## CoFe [Cm]
r2SCAN meta-GGA results
calculated band gap: 0.00 eV
observed: CoFe (phase not stated): band gap 0 eV (metallic, no gap)

## Tl2CaPaS4 [P2/m]
HSE06 hybrid DFT results
calculated band gap: 0.94 eV